Computed values

Compound & System & Theory & Remark & Log10 of the rate constant of crossing the barrier in s⁻¹ (from the adsorbed state, 25 °C) & Log10 of the rate constant of crossing the barrier in s⁻¹ (from the adsorbed state, 250 °C) & Log10 of the rate constant of crossing the barrier in s⁻¹ (from the adsorbed state, 600 °C) \\
\hline
α-cristobalite SiO2 (101) slab, NH2 coverage 4.9 nm⁻² & etch step (*O)3Si(NH2) + HF(g) + H2O(g) → (*O)2SiF(NH2) + *OH + H2O(g) (HF breaking the Si-O back bond, with H2O as the proton's relay), 1.63 nm² cell & transition-state theory on HSE06-D3(BJ)//r²SCAN+rVV10 with a ωB97M-V cluster correction & r2SCAN+rVV10 missed its lab check on barriers; a lower path may exist; the products lie above the transition state; the surface is metastable, as it has a lower form & -13.5 & -2.7 & 3.0 \\